When VS3 (P21/m) is calculated with r2SCAN+rVV10, the K0 is 43 GPa. We ran r2SCAN+D4 on PtAuTe2 (R3m) and found that its K0 is 56 GPa.